Calculated properties

Within r2SCAN+rVV10, cesium scandium zirconium selenide (Cs2Sc2ZrSe6) [C2/m, monoclinic] is found to have an E_f of -1.82 eV/atom.